Simulation summary

WSeS (space group C2/m), sheet, 3 layers by HSE06@PBE → electron affinity 3.48 eV